Calculated properties

r2SCAN gives rhombohedral YAu₂Al (space group R-3m, rhombohedral) a ρλ figure of merit along the worst transport axis of 14.4 ×10⁻¹⁶ Ω m².

r²SCAN+U gives monoclinic Ba₂CoInO₅ (space group P2₁, monoclinic) a b-axis hole effective mass of 3.0 m_e, an effective mass of holes at 6° to the a-axis of 6.5 m_e and a hole eff. mass (6° from ab-plane normal) of 34 m_e.

r2SCAN predicts that cubic EuRhF₆ (space group Fm-3m, cubic) has a F 2p electron count per atom (filled states) of 5.5 and a centroid of the occupied F 2p PDOS (E_VBM = 0) of -4.16 eV.

r2SCAN predicts that triclinic RhSnF₆ (space group P-1, triclinic) has an elastic constant C24 of -12.7 GPa, an elastic constant C25 of 9.1 GPa, an elastic constant C26 of -3.0 GPa, an elastic constant C34 of 10.0 GPa, an elastic constant C35 of -6.7 GPa and an elastic constant C36 of -4.1 GPa.

r2SCAN gives tetragonal MgHf₂Zr (space group P4mm, tetragonal) a density of states at the Fermi level with spin-orbit coupling of 0.96 per eV per atom and an atomization energy per atom with SOC of 4.81 eV per atom.

HSE06 gives triclinic C₁₆H₁₂BrN₃S (space group P-1, triclinic) a calculated smallest direct gap of 1.65 eV and a calculated Eg (with SOC) of 1.60 eV.

r²SCAN+rVV10 gives CuSeF (space group C2/m) an elastic constant C11 of 63.5 GPa, an elastic constant C12 of 27.4 GPa, an elastic constant C13 of 31.9 GPa, an elastic constant C22 of 97.6 GPa, an elastic constant C23 of 24.4 GPa and an elastic constant C33 of 42.8 GPa.

r²SCAN+U gives triclinic Cu₂MnV₃(PO₄)₆ (space group P1, triclinic) a logarithmic derivative of the magnetic moment with respect to volume of -0.21 and a B of 130 GPa.

r2SCAN gives K3Pu(BO3)2 (space group C2/m) a cell volume per atom of 15.3 A^3/atom.

r2SCAN gives CaYPtZn (space group Amm2) an elastic constant C44 of 25.8 GPa, an elastic constant C55 of 30.0 GPa and an elastic constant C66 of 30.7 GPa.

r2SCAN gives trigonal Tl₃Mg₂SnF₉ (space group P-3m1, trigonal) an E_above_hull of 49 meV atom⁻¹, a cohesive energy per atom of 4.13 eV per atom, a density ρ of 6.82 g/cm3 and a ΔHf (incl. SOC) of -2.701 eV per atom.

r2SCAN gives hexagonal Ba₄SrInAl₅ (space group P-6m2, hexagonal) an interband contribution to ε2 at 3 eV of 14 and an interband contribution to ε2 at 5 eV of 4.1.

r²SCAN+rVV10 predicts that K2CdHfTe4 (space group P2/m) has a formation energy per atom of -0.98 eV per atom.

r2SCAN gives monoclinic ZnTiAs₂O₆ (space group Cm, monoclinic) a conduction-band effective mass at 21° from [101] of 1.8 m_e, a conduction-band effective mass at 7° from [10−1] of 3.9 m_e and a me*[010] of 7.5 m_e.

r2SCAN predicts that La3NiRh2In2Sn (space group Amm2) has an interband contribution to ε2 at 0.5 eV of 65, an interband contribution to ε2 at 0.75 eV of 44, an interband contribution to ε2 at 1 eV of 28, an interband contribution to ε2 at 1.25 eV of 24, an interband contribution to ε2 at 1.5 eV of 26 and an interband contribution to ε2 at 2 eV of 21.

r2SCAN predicts that Li4PdHgSn2 (space group P-4m2) has a cell volume per atom of 17.4 A^3/atom.